Mo_Si substitutional defect at the coincidence-site interface of tetragonal-phase WSi2(110) and Ti-terminated TiN(111), one solute atom per 0.71 nm², with TiN strained 1.2% and 0.4% to fit a 4:9 surface-cell match at 0.2° rotation by DFT (r2SCAN) (remark: not checked against measurements; an idealized interface, with no sites tried inside the TiN; the conductor would break within itself first) => free surface segregation energy, bulk WSi2 substitutional site → WSi2 fracture surface (negative when surface-bound) -3.49 eV
Al replacing Si at the (211) twin in C11b-structured WSi2, 0.85 nm² per solute atom by DFT (r2SCAN) (remark: not checked against measurements) => ΔE_seg,surf vs substitutional site in bulk WSi2, as-cleaved solute position, negative if bound 0.21 eV